Simulation summary

- SrNbNO2 (space group P4mm): vdW-DF relative energy E_rel (reference: Ima2 structure) 20.80 meV/atom